{"compound": "SiMe3Cl adsorbed on bare anatase TiO2(001)", "system": "molecularly adsorbed at 0.78 per nm²", "method": "r2SCAN+rVV10", "remark": "the real surface's reconstruction is left out; the surface is metastable, as it has a lower form; at best metastable, as a reacted form is lower in r2SCAN+rVV10", "q_ads (Bader, net) [e]": 0.04, "shift in the local vacuum level above the surface upon adsorption [eV]": -0.61}
{"compound": "solvated second intermediate (INT2) in H3O⁺-assisted HF cleavage of the Si-N bond of cluster SiF3-NHBH2 (SiBN model) in aqueous solution", "system": "3 further explicit waters, etchant at 1 mol/L, its parts already together, associative path; at this point: adduct", "method": "ωB97M-V/SMD//B3LYP-D4", "Si–N(leaving group) Wiberg bond index": 0.39, "central Si atomic charge (IAO) [e]": 2.08, "q_IAO(leaving N) [e]": -0.83}
{"compound": "α-quartz silicon(IV) oxide", "system": "(P_{Si}–Sn_{Si}) defect complex, μ_tot(q = +1) = 0 μB, μ_tot(q = 0) = 1 μB", "method": "r2SCAN meta-GGA", "remark": "such energies were too low in their lab check", "vertical PL energy, conduction band electron captured by the defect at q = +1 [eV]": 1.07, "E_abs for electron photoemission to the conduction band from q = 0 (vertical) [eV]": 4.71, "E_em^vert (h⁺ capture, initial q = 0) [eV]": 1.90, "optical ionization energy (vertical) for hole detrapping from charge +1 [eV]": 5.54}
{"compound": "cuprite (dicopper oxide)", "system": "(Cl_{O}–H_{i}) defect complex, charge -2, C1 symmetry, local vibrational mode: the 2nd highest of 3, mainly a stretch of Cu-H", "method": "r2SCAN meta-GGA", "remark": "the structure may be metastable in r2SCAN", "mode kinetic energy fraction on the defect H": 0.98, "vibration angle of the defect's H atom from a ⟨111⟩ direction [°]": 1}